[r²SCAN with semicore states] a-In–Ga–Zn–O with cation ratio In:Ga:Zn = 1:3:2, O atom (bonded to 3 Ga at 1.86 to 1.89 Å), defect-free, melt-quenched sample 5 (remark: such values missed their lab check; a learned potential made the glass): C_Q (e²qQ/h) of ¹⁷O = 6.20 MHz
[r²SCAN] a-In–Ga–Zn–O with cation ratio In:Ga:Zn = 1:4:1, O atom (bonded to 1 In and 2 Ga; 2.86 Å from the defect) at interstitial H (charge -1; as H on metal; nearest metals Zn at 1.6 Å, Ga at 1.8 Å, Ga at 2.7 Å, Ga at 3.4 Å and Ga at 3.4 Å) (remark: such values missed their lab check; a learned potential made the glass; usually not the lowest form at this charge): C_Q (e²qQ/h) of ¹⁷O = 5.68 MHz, electric-field-gradient (EFG) asymmetry η = 0.59